Calculated properties

We ran r²SCAN+D4 on C6H8O2N3Cl (#14) and found that its lattice energy (E_latt) is 133.1 kJ mol⁻¹.

When C4H2ON3ClF6 (#14) is calculated with r²SCAN+D4, the lattice energy (E_latt) is 87.6 kJ mol⁻¹.